{"formula": "CdCu₂GeSeTe₃", "sg": "No. 8", "xc": "DFT (PBEsol)", "mean atomic volume [Å³/atom]": 26.5}